Simulation summary

[r2SCAN] AsF5ORb2 in I4mm: volume = 17.4 Å³/atom
[r2SCAN] F6Fr2RhTl in Fm-3m: volume = 20.1 Å³/atom
[PBEsol] Hf2Sb4Ta3 in Cm: volume = 21.5 Å³/atom
[r2SCAN] GaAlPSb in P2/m: volume = 25.0 Å³/atom